According to hybrid DFT (HSE06), Al₅In₂GaSb₄As₄ (P1) has an energy of formation of -0.19 eV per atom.

At the rVV10 level, TiPt₂S₅Se (P3m1) shows an energy of formation of -0.73 eV per atom.

At the DFT (PBEsol) level, SrRuOsO₆ (P312) (remark: doubtful) shows an energy of formation of -1.56 eV per atom.

At the PBEsol+D3 level, LaPS (Pnma) (remark: doubtful: it includes the strain energy of another functional's geometry) shows an energy of formation of -1.78 eV per atom.

At the DFT-LDA level, InSb₂Se (P1̄) (remark: doubtful: it includes the strain energy of another functional's geometry) shows an energy of formation of -0.14 eV per atom.

At the DFT (PBEsol) level, HfCrAs (P6̄2m) shows an energy of formation of -0.64 eV per atom.

According to AM05, TaV₃Fe₄P₄ (Pm) (remark: doubtful: it includes the strain energy of another functional's geometry) has an energy of formation of -0.98 eV per atom.

At the PET-OMAD-S (machine-learned potential) level, InAu₃ (Fm3̄m) shows an energy of formation of -0.09 eV per atom.

According to hybrid DFT (HSE06), Rb2Cu2Mn2Te3S (C2) (remark: not the ground state) has an energy of formation of -0.84 eV per atom.

According to DFT (r2SCAN), Zr₂FePtAs₂ (I4̄2d) has an energy of formation of -0.88 eV per atom.

According to OFR2, Ba₂Mg₂Au₂Si₃Ge (C2) (remark: doubtful: it includes the strain energy of another functional's geometry) has an energy of formation of -0.50 eV per atom.

At the DFT (r2SCAN) level, Ti₄GeSi (P4/mcc) shows an energy of formation of -0.67 eV per atom.

According to PET-MAD-S 1.6+D3(BJ) (machine-learned potential), Hf3ZrSe5Te3 (Cm) has an energy of formation of -1.35 eV per atom.

According to DFT (PBEsol), Zr₆IrSb₂ (P6̄2m) has an energy of formation of -0.74 eV per atom.

According to r2SCAN+D3(BJ), an isolated sheet of MgBi₂Te₄ (R3̄m) (1 ML) has an energy of formation of -0.43 eV per atom.

At the r2SCAN+SOC level, Nb₂Ru (P3̄m1) (remark: doubtful: it includes the strain energy of another functional's geometry) shows an energy of formation of -0.28 eV per atom.

At the PET-OMAD-S (machine-learned potential) level, RuCuAl₄ (P4/nbm) shows an energy of formation of -0.30 eV per atom.

According to MACE-MPA-0 (machine-learned potential), Ge₂SeTe (R3m) has an energy of formation of -0.16 eV per atom.

At the SCAN level, V₆Pb₂O (P3̄m1) (remark: doubtful: it includes the strain energy of another functional's geometry) shows an energy of formation of -0.38 eV per atom.

According to PET-MAD-S 1.6 (machine-learned potential), RbPdF₆ (R3̄m) has an energy of formation of -1.79 eV per atom.

According to hybrid DFT (HSE06), Ca₃Y₃P₃Te₂S (Cm) has an energy of formation of -1.81 eV per atom.

According to rev-vdW-DF2, AuAlS2 (Ibam) has an energy of formation of -0.80 eV per atom.

At the DFT (PBEsol) level, IrNi2RuCu2 (C2/m) shows an energy of formation of 0.10 eV per atom.

At the DFT (PBEsol) level, Ge₄Se₇O (P1) shows an energy of formation of -0.32 eV per atom.